DFT results

[r²SCAN+rVV10] Na(100) (Im3̄m)/Ru₅Si₃(010) (Pbam): work of separation = 1.53 J/m², shortest distance across = 2.87 Å, contact potential = -2.06 eV
[r²SCAN+rVV10] P4/mmm NbIr(100) on P-6m2 InSe(0001) (remark: this method failed a lab check: work of separation): work of separation = 1.86 J/m²
[r²SCAN+rVV10] Ti(101̄0) (P6₃/mmc)/BaHfN₂(001) (P4/nmm) (remark: this method failed a lab check: work of separation): work of separation = 1.86 J/m²
[r²SCAN with HSE06 band edges] Be in contact with AlAs(110) (remark: this method failed a lab check: a barrier's change between two contacts on one III–V crystal; this method failed a lab check: a barrier's change between two nitrides or other such compounds on Si or Ge): electron barrier = 0.638 eV, hole barrier = 1.35 eV
[a dielectric-dependent hybrid+SOC] junction between La₀.₅Y₀.₅Al₀.₅In₀.₅O₃ and AgNbO₃, coherently strained to (001)-oriented NdGaO₃: hole barrier from the first layer into the second = -1.30 eV, computed first layer's gap = 6.42 eV, computed second layer's gap = 2.06 eV
[r²SCAN+rVV10 with HSE06 band edges] 1L arsenene/Pb(111) (remark: this method failed a lab check: a barrier's change between two contacts, against spectra): electron barrier = 0.627 eV, hole barrier = 1.48 eV
[r²SCAN+rVV10] 1L PbI₂/Os(101̄0) (remark: the sheet didn't stay whole): unrelaxed work of separation = 2.00 J/m², spacing = 2.65 Å, work function of the contact = 5.17 eV, change of vacuum level on adding the sheet = -0.217 eV
[r²SCAN+rVV10 with HSE06 band edges] Sr₂ZnN₂(001) (I4/mmm)/ZnO(112̄0) (P6₃mc) interface: valence offset (film less substrate) = 1.03 eV, conduction offset (film less substrate) = 0.134 eV
[r²SCAN+rVV10] Fm-3m TiN(100) on P-43m Cu3VS4(110) (remark: this method failed a lab check: work of separation): work of separation = 0.924 J/m²
[r²SCAN+rVV10] NbN(100) (Fm3̄m)/NbC(100) (Fm3̄m): work of separation = 3.39 J/m², shortest distance across = 2.18 Å, contact potential = -0.472 eV
[r²SCAN+rVV10] TiPtSn(110) (F4̄3m)/NbFeSb(110) (F4̄3m): work of separation = 4.34 J/m², shortest distance across = 2.57 Å, interface dipole = 0.640 eV
[r²SCAN+rVV10 with HSE06 band edges] CaF₂(110) (Fm3̄m)/Cu₂CdSnS₄(001) (I4̄2m) interface: valence offset (film less substrate) = -4.31 eV, conduction offset (film less substrate) = 4.11 eV